First-principles data

Calculations on Rh(CO)4 on CO/Rh(111) at a precoverage of 6.0 CO/nm² (slab area 1.01 × 10⁻¹⁴ cm² per cell) with rev-vdW-DF2 (remark: this method missed its lab check on clean surfaces; a ligand is bound by another atom than usual; the layer rearranges into a higher form than its reference, and a lower one may exist) yield a ΔE_f [Rh(s), CH4(g), H2O(g), H2(g) reference] of 5.24 eV and a change in adsorption energy relative to the clean surface (positive = weaker binding) of 0.61 eV. With HSE06, we obtain for F on O's site in amorphous In-Ga-Zn oxide (In:Ga:Zn = 1:3:6) (mean over 6 sites with 1 Ga + 2 Zn around the defect's anion, Fermi level at the conduction band minimum, against ½F2 and ½O2) (remark: a learned potential made the glass; not checked against measurements) an E_f (q = +1) of -0.45 eV. Calculations on a single F-for-O substitution in a low-density model of amorphous InGaZnO4 at 5.24 g/cm³ (O site with d(O–Ga) = 1.87 Å and d(O–In) = 2.11, 2.15 Å in the defect-free cell, ε_F at CBM, μ = ½E(F2) and ½E(O2)) with r2SCAN (remark: a learned potential made the glass; not checked against measurements; one site in one model; it settled at another place or with other bonds) yield an E_f (q = +1) of -0.87 eV. With HSE06, we obtain for V_O in a-In-Zn-O (In:Zn = 1:2) (mean of 10 O sites, each with 2 In + 2 Zn nearest neighbours, E_F = CBM, against ½O2) (remark: a learned potential made the glass; not checked against measurements) an E_f (q = +2) of 2.45 eV. With HISS, we obtain for an O vacancy in amorphous In-Si-Zn oxide (In:Si:Zn = 3:1:2) (mean over sites, Fermi level at the conduction band minimum, against ½O2) (remark: a learned potential made the glass; not checked against measurements; some of its traps are shallow in r2SCAN, and may ionise in a larger cell) an E_f (q = 0) of 3.83 eV. With RPBE//rev-vdW-DF2, we obtain for SiHCH2CHCH2 on a NiSi(010) surface terminated by both Ni and Si atoms (indexed with b < a < c) (remark: the same calculation in rev-vdW-DF2 missed its lab check) a formation energy taking CH4(g), SiH4(g) and H2(g) as reference states of 2.15 eV. With HSE06, we obtain for one F atom replacing one O atom in amorphous In-Ga-Zn oxide (In:Ga:Zn atomic ratio 2:3:1) (E_F = E_C, relative to ½F2 and ½O2, O site with neighbors Ga (1.88 Å), Ga (2.02 Å), Zn (2.12 Å) and In (2.22 Å) in the pristine host) (remark: a learned potential made the glass; not checked against measurements; one site in one model; includes a lasting rearrangement of the glass) an E_f (q = +1) of -0.90 eV. With RPBE//rev-vdW-DF2, we obtain for Ir(CH2CHCH) adsorbed on Ir(100) (remark: the same calculation in rev-vdW-DF2 missed its lab check) an E_form (ref. Ir(s), CH4(g), H2(g)) of 3.40 eV. With r2SCAN, we obtain for a vacant Ge site near the boundary between GeO2 and a Ge(001) substrate (0.1 Å into the amorphous GeO2 from interface 2, at a site bonded to 1 Ge + 3 O, Fermi level at the VBM of Ge, against Ge) (remark: one site in one model; includes a wider rearrangement of the stack; not converged with the cell's size; not checked against measurements) an E_f (q = +2) of 1.66 eV. With HSE06+D3(BJ), we obtain for interstitial O near the interface of amorphous HfO2 on monolayer WS2 (3.7 Å into the amorphous HfO2 from interface 2, bonded to 2 Hf at charge 0, bonded to 4 Hf at charge -2, Fermi level at the VBM of monolayer WS2, against O2 molecules) (remark: one site in one model; the defect moves or rebonds away from this site; not checked against measurements) an E_f (q = 0) of 0.65 eV. With r2SCAN, we obtain for interstitial H atom in the vicinity of the a-La2O3/a-SiO2 interface (d = 1.6 Å from interface 2 (a-La2O3 side), La_1O_1 neighbour shell at q = +1, La_4 at q = -1, E_F = E_V of a-La2O3, H2 molecule reservoir) (remark: one site in one model; includes a wider rearrangement of the stack; not converged with the cell's size; its depth differs with its charge; not checked against measurements) an E_f (q = -1) of 2.32 eV. Calculations on SiHCl2 on Co/Si-terminated CoSi(100) with 1.3 iPr-amd nm⁻² preadsorbed (1.56 nm² cell, iPr-amd: N,N'-diisopropylacetamidinate) with rev-vdW-DF2 (remark: this method missed its lab check on clean surfaces) yield a formation energy taking HCl(g), SiH4(g) and H2(g) as reference states of -3.36 eV. With RPBE//rev-vdW-DF2, we obtain for Ni(CH3N(CH3)CH2CHN(CH3)CH3)/NiAl(100) (Al-terminated) (remark: the same calculation in rev-vdW-DF2 missed its lab check) a ΔE_f [Ni(s), CH4(g), NH3(g), H2(g) reference] of 6.46 eV. With optB88-vdW//rev-vdW-DF2, we obtain for SiCl3 adsorbed on Si-terminated Mo3Si(110) precovered with 14.8 F per nm² (slab area 1.35 × 10⁻¹⁴ cm² per cell) (remark: the same calculation in rev-vdW-DF2 missed its lab check on clean surfaces; the surface itself rearranges; the layer rearranges into a higher form than its reference, and a lower one may exist; the layer has a lower arrangement that the search missed; may include a further rebuilding of the surface) a formation energy taking HCl(g), SiH4(g) and H2(g) as reference states of -2.71 eV and a change in adsorption energy relative to the clean surface (positive = weaker binding) of 1.11 eV. Calculations on Hf(NH2)I3 on the mixed hafnium/nitrogen-terminated HfN (100) surface with r²SCAN+rVV10//rev-vdW-DF2 (remark: the same calculation in rev-vdW-DF2 missed its lab check) yield a ΔE_f [Hf(s), HI(g), NH3(g), H2(g) reference] of -10.09 eV. With r2SCAN, we obtain for interstitial O atom in the vicinity of the a-Al2O3/a-SiO2 interface (5.5 Å into the amorphous SiO2 from interface 1, bonded to 2 Si at charge +1, bonded to 2 Si at charge -2, Fermi level at the VBM of amorphous Al2O3, against O2 molecules) (remark: one site in one model; the defect moves or rebonds away from this site; not converged with the cell's size; not checked against measurements) an E_f (q = +1) of 1.15 eV and an E_f (q = 0) of 0.71 eV. Calculations on a neutral Si vacancy in NiSi2 (space group Fm-3m) with RPBE on r²SCAN geometries (remark: not checked against measurements) yield a defect formation energy with the Si chemical potential set to bulk Si of 0.59 eV. With r2SCAN, we obtain for N on O's site in amorphous Ga-Zn oxide (Ga:Zn = 1:1) (at an O site originally bonded to Ga at 1.85 Å, Ga at 1.89 Å, Zn at 1.97 Å, Fermi level at the conduction band minimum, against ½N2 and ½O2) (remark: a learned potential made the glass; not checked against measurements, and a related check on crystals missed; a single hole may be bound too weakly; one site in one model) an E_f (q = 0) of 4.55 eV. Calculations on atomic Ru adsorbed on Ru/Si-terminated CsCl-type RuSi(110) precovered with 12.3 Si per nm² (0.97 nm² cell) with optB88-vdW//rev-vdW-DF2 (remark: the same calculation in rev-vdW-DF2 missed its lab check on clean surfaces; the surface itself rearranges) yield a formation energy with solid elemental Ru as reference of -0.36 eV and a change in adsorption energy relative to the clean surface (positive = weaker binding) of -2.13 eV. With optB88-vdW//rev-vdW-DF2, we obtain for adsorbed CoCl on CoAl(110) (mixed Al/Co termination, CH3CH(CH2)CH3 precoverage 3.3 nm⁻²) (slab area 0.91 × 10⁻¹⁴ cm² per cell) (remark: the same calculation in rev-vdW-DF2 missed its lab check on clean surfaces) an E_form (ref. Co(s), HCl(g), H2(g)) of -1.04 eV. With HSE06, we obtain for an In vacancy near the interface of pseudomorphic In0.5Ga0.5As on InP(001) (5.1 Å into the In0.5Ga0.5As from interface 1, at a site bonded to 4 As, Fermi level at the VBM of In0.5Ga0.5As, against tetragonal In) (remark: one site in one model; the defect moves or rebonds away from this site; not converged with the cell's size; a hybrid's energy for a metal is a doubtful reference; not checked against measurements) an E_f (q = +1) of 2.83 eV. With optB88-vdW//rev-vdW-DF2, we obtain for atomic H adsorbed on Si-terminated TaSi2(10-12) precovered with 7.9 CH3 per nm² (1.53 nm² cell) (remark: the same calculation in rev-vdW-DF2 missed its lab check on clean surfaces; the surface itself rearranges; the layer has a lower arrangement that the search missed) a formation energy referenced to gas-phase H2 of -0.68 eV and a change in adsorption energy relative to the clean surface (positive = weaker binding) of -0.36 eV. With rev-vdW-DF2, we obtain for COOH on CH2CHCH2/Mo(321) at a precoverage of 2.7 CH2CHCH2/nm² (slab area 1.11 × 10⁻¹⁴ cm² per cell) (remark: this method missed its lab check on clean surfaces) a formation energy taking H2O(g), CH4(g) and H2(g) as reference states of 0.54 eV and a change in adsorption energy relative to the clean surface (positive = weaker binding) of 0.17 eV. With HSE06, we obtain for F interstitial in amorphous In-Ga-Zn-O (In:Ga:Zn = 4:1:1) (site where it relaxes to a fluoride ion in the -1 charge state, F coordinated to two In (2.15, 2.16 Å) and one Zn (2.48 Å), Fermi level at the CBM, referenced to ½F2) (remark: a learned potential made the glass; not checked against measurements; one site in one model; includes a lasting rearrangement of the glass) an E_f (q = -1) of -3.11 eV. With RPBE//rev-vdW-DF2, we obtain for CH2NH2 adsorbed on Al-terminated D023-ZrAl3(110) (remark: the same calculation in rev-vdW-DF2 missed its lab check) a formation energy taking CH4(g), NH3(g) and H2(g) as reference states of 0.70 eV. Calculations on an In vacancy near the interface of Al2O3 on In-terminated InP(001) (1.2 Å into the InP from interface 1, the upper cation-terminated (001) face of InP against Al2O3, at a site bonded to 2 O + 2 P, Fermi level at the VBM of InP, against tetragonal In) with HSE06 (remark: one site in one model; includes a wider rearrangement of the stack; not converged with the cell's size; a hybrid's energy for a metal is a doubtful reference; not checked against measurements) yield an E_f (q = +1) of 1.04 eV. With r2SCAN, we obtain for interstitial O near the interface of Al2O3 on As-terminated In0.5Ga0.5As(001) (5.2 Å into the amorphous Al2O3 from interface 2, the lower As-terminated (001) face of In0.5Ga0.5As against Al2O3, bonded to 3 Al at charge -2, Fermi level at the VBM of In0.5Ga0.5As, against O2 molecules) (remark: one site in one model; not checked against measurements) an E_f (q = -2) of -3.25 eV. With r2SCAN, we obtain for interstitial K near the interface of amorphous SiO2 on amorphous InGaZnO4 (2.0 Å into the amorphous SiO2 from interface 2, bonded to 6 O at charge +1, Fermi level at the VBM of amorphous InGaZnO4, against bcc K) (remark: one site in one model; not checked against measurements) an E_f (q = +1) of -4.24 eV. With optB88-vdW//rev-vdW-DF2, we obtain for CH2OH on the mixed aluminum/ruthenium-terminated RuAl (110) surface (remark: the same calculation in rev-vdW-DF2 missed its lab check) a formation energy taking CH4(g), H2O(g) and H2(g) as reference states of 0.95 eV. Calculations on V_O in a-In-Mg-O (In:Mg = 5:1) (mean over sites, Fermi level at the conduction band minimum, against ½O2) with HISS (remark: a learned potential made the glass; not checked against measurements; some of its traps are shallow in r2SCAN, and may ionise in a larger cell) yield an E_f (q = 0) of 3.79 eV. Calculations on N replacing O near the interface of an amorphous HfO2 layer on amorphous SiO2 (0.7 Å into the amorphous HfO2 from interface 1, at a site bonded to 1 Hf + 1 Si, Fermi level at the VBM of amorphous HfO2, against N2 molecules and O2 molecules) with r2SCAN (remark: one site in one model; not checked against measurements) yield an E_f (q = +1) of 4.67 eV, an E_f (q = 0) of 5.38 eV and an E_f (q = -1) of 6.22 eV. With r2SCAN, we obtain for H interstitial near the interface between HfO2 and In-terminated InP(001) (4.5 Å into the InP from interface 2, the lower cation-terminated (001) face of InP against HfO2, bonded to 1 H at charge +1, bonded to 1 In at charge -1, Fermi level at the VBM of InP, against H2 molecules) (remark: one site in one model; its depth differs with its charge; not checked against measurements) an E_f (q = -1) of 2.12 eV.